1. [LaCl(H2O)7]²⁺(aq), square antiprismatic, singlet: B3LYP-D4/C-PCM with no outer waters bond length from La to Cl 2.883 Å, shortest bond length from La to water 2.615 Å, longest bond length from La to water 2.651 Å